Calculated properties

Q: What does r2SCAN+rVV10 give for a surface W atom (bonded to 10 W, and to Si of the adsorbate; level with the adsorbate-free surface's top heavy atom) beside reacted SiF4 (split into F3Si (on W) and F (on W)) on pristine W(110) (adsorbate coverage of 0.88 per nm²) (remark: other products may be lower)?
A: The shortest W–W bond length is 2.65 angstrom, the longest W–W bond is 3.24 angstrom and the interatomic distance of the W-Si bond (substrate to adsorbate) is 2.48 angstrom.